First-principles data

formula & symmetry & system & method & result \\
\hline
B2 RhAl & Pm-3m & Li_Al, 1 in every 16 substituted & r2SCAN & density of states within about 0.4 eV of the Fermi level 0.179 states/eV per atom \\
La2Ti3MnB4 & C222 & - & PBEsol & density of states within about 0.4 eV of the Fermi level 0.912 states/eV per atom; energy of mixing from LaMn2B2 and LaTi2B2 in the I4/mmm structure 30.54 meV/atom \\
K2RuBr6 & Fm-3m & neutral K interstitial, 36-atom cell & PBEsol & density of states within about 0.4 eV of the Fermi level 0.465 states/eV per atom; spin polarisation near the Fermi level -65.04 %; net spin moment of the cell 7 μB; largest spin moment on one atom 1.215 μB \\
Ti3TaCoAl5 & P4mm & - & AM05 & density of states within about 0.4 eV of the Fermi level 0.724 states/eV per atom \\
Ta4Nb4CN3 & P3m1 & neutral Va_N (site 2 of 3), 48-atom simulation cell & r2SCAN & density of states within about 0.4 eV of the Fermi level 0.471 states/eV per atom \\
Sn6GaGe8C3 & Cm & near configuration & LDA & density of states within about 0.4 eV of the Fermi level 0.130 states/eV per atom \\
Fe7Co5Ni2 & P4/mmm & - & OFR2 & density of states within about 0.4 eV of the Fermi level 0.877 states/eV per atom; spin polarisation near the Fermi level -66.51 %; largest spin moment on one atom 2.894 μB \\
Sc2Fe3Ir & R-3m & neutral Sc_Fe, 24-atom simulation cell & HSE06 & density of states within about 0.4 eV of the Fermi level 0.347 states/eV per atom; spin polarisation near the Fermi level -11.13 %; net spin moment of the cell 23.54 μB; largest spin moment on one atom 3.061 μB \\
Mg2Sc3Ag & P4/mmm & - & vdW-DF3-opt1 & density of states within about 0.4 eV of the Fermi level 1.105 states/eV per atom \\
ZrCu5 & P6/mmm & - & r2SCAN & density of states within about 0.4 eV of the Fermi level 0.670 states/eV per atom \\
MnAu5Al & P4/mmm & - & PBEsol & density of states within about 0.4 eV of the Fermi level 0.380 states/eV per atom; largest spin moment on one atom 4.223 μB \\
V3Cr3Mn2 & Pmmm & Ni_Cr (next to 2 Cr and 6 V), 1 in every 12 substituted & PBEsol & density of states within about 0.4 eV of the Fermi level 0.718 states/eV per atom \\